Simulation summary

- Ti4CuZn (P4/mmm), (110) surface, 8.2 Å film: optPBE-vdW workfunction 4.26 eV